DFT results

| Formula | Symmetry | Case | Functional | Result |
|---|---|---|---|---|
| PbAl₂ZrO₆ | No. 123 | - | HSE06@PBE | calculated band gap 3.28 eV |
| WMoAgAl5 | P4/mmm | +3.6% biaxial strain in the (100) plane | DFT (LDA) | atomic volume 15.5 Å^3/atom |